Computed values

gaseous SiH3Cl⁺, doublet, cation of: chlorosilane / ωB97X-D3(BJ) / highest Hirshfeld spin population among the hydrogen atoms: 0.28 / Cl Hirshfeld spin population: 0.53
gaseous GaH3(CO)⁺, doublet, cation of: carbonyltrihydridogallium / ωB97X-D3(BJ) / highest Hirshfeld spin population among the hydrogen atoms: 0.32 / Hirshfeld Nα − Nβ for the carbonyl ligand: 0.02
gaseous SiH3Br⁻, doublet, anion of: bromosilane / ωB97X-D3(BJ) (remark: the ion is at best metastable) / highest Hirshfeld spin population among the hydrogen atoms: 0.10 / Br Hirshfeld spin population: 0.22
gaseous CH3Cl⁺, doublet, cation of: chloromethane / ωB97X-D3(BJ) / highest Hirshfeld spin population among the hydrogen atoms: 0.08 / Cl Hirshfeld spin population: 0.79
gaseous TiH3Cl⁺, doublet, rearranged, cation of: chlorotrihydridotitanium / ωB97X-D3(BJ) / highest Hirshfeld spin population among the hydrogen atoms: 0.02 / Cl Hirshfeld spin population: -0.02